Simulation summary

Q: What does r2SCAN give for Ga3IrRhNiTi3 [P-6, #174]?
A: The magnitude of C_Q(Ni) is 5.23 MHz, the highest-frequency Ni NQR line is 2.62 MHz, the Rh-site V_zz is 11.0 ×10²¹ V/m², the Rh-site field-gradient asymmetry parameter is 0.00, the Ga-site V_zz is 5.63 ×10²¹ V/m² and the Ga-site field-gradient asymmetry parameter is 0.33.

Task: estimate the r2SCAN+rVV10 result for CuC3NH4I [P-1, #2].
Answer: magnitude of C_Q(Cu) 26.5 MHz, highest-frequency Cu NQR line 13.6 MHz, I-site V_zz 25.9 ×10²¹ V/m², I-site field-gradient asymmetry parameter 0.63, magnitude of C_Q(I) 430 MHz and highest-frequency I NQR line 121 MHz

Q: What does r2SCAN give for RbC4O2N2H3S [C2/m, #12]?
A: The magnitude of C_Q(O) is 7.48 MHz, the highest-frequency O NQR line is 2.00 MHz, the N-site V_zz is -5.44 ×10²¹ V/m², the N-site field-gradient asymmetry parameter is 0.62, the magnitude of C_Q(N) is 2.69 MHz and the highest-frequency N NQR line is 2.43 MHz.

Task: estimate the r2SCAN result for NaCuSe3 [C2/c].
Answer: magnitude of C_Q(Cu) 23.8 MHz and highest-frequency Cu NQR line 12.1 MHz

Task: estimate the r2SCAN result for InZr2C MAX phase.
Answer: magnitude of C_Q(In) 506 MHz, highest-frequency In NQR line 84.4 MHz, C-site V_zz 0.19 ×10²¹ V/m² and C-site field-gradient asymmetry parameter 0.00

Task: estimate the r2SCAN+rVV10 result for C16H20N10O4S2Zn [P-1].
Answer: magnitude of C_Q(S) 36.0 MHz and highest-frequency S NQR line 18.0 MHz

Task: estimate the r2SCAN result for Sc3Mg3PdAu2 [P-62m].
Answer: magnitude of C_Q(Mg) 1.80 MHz, highest-frequency Mg NQR line 0.538 MHz, Pd-site V_zz 2.48 ×10²¹ V/m², Pd-site field-gradient asymmetry parameter 0.00, magnitude of C_Q(Pd) 39.6 MHz and highest-frequency Pd NQR line 11.9 MHz

Task: estimate the r2SCAN result for Al2Au8Nb [C2/m, #12].
Answer: magnitude of C_Q(Al) 6.41 MHz and highest-frequency Al NQR line 1.75 MHz

Q: What does r2SCAN give for Ca3Ni2Cu2Sb4 [P-3m1]?
A: The magnitude of C_Q(Cu) is 36.3 MHz and the highest-frequency Cu NQR line is 18.1 MHz.

Q: What does r2SCAN give for NaLiPdF5 [C2/c]?
A: The magnitude of C_Q(Li) is 0.058 MHz and the highest-frequency Li NQR line is 0.029 MHz.

Task: estimate the r2SCAN result for ZnKP3O9 [R3, #146].
Answer: magnitude of C_Q(Zn) 1.20 MHz, highest-frequency Zn NQR line 0.359 MHz, P-site V_zz -8.12 ×10²¹ V/m² and P-site field-gradient asymmetry parameter 0.46

Task: estimate the r2SCAN result for Pt3MgCa2 [R-3m, #166].
Answer: magnitude of C_Q(Mg) 12.4 MHz and highest-frequency Mg NQR line 3.72 MHz

Task: estimate the r2SCAN result for InZn2La3 [P4/mmm, #123].
Answer: magnitude of C_Q(In) 164 MHz and highest-frequency In NQR line 27.3 MHz

Task: estimate the r2SCAN result for CuNi4Sb [C2/m, #12].
Answer: magnitude of C_Q(Sb) 96.6 MHz and highest-frequency Sb NQR line 27.9 MHz

Task: estimate the r2SCAN result for Co3TaB2 [Imma, #74].
Answer: magnitude of C_Q(B) 0.796 MHz and highest-frequency B NQR line 0.453 MHz

Q: What does r2SCAN give for Al3AuSc2 [R-3m, #166]?
A: The magnitude of C_Q(Al) is 2.98 MHz and the highest-frequency Al NQR line is 0.893 MHz.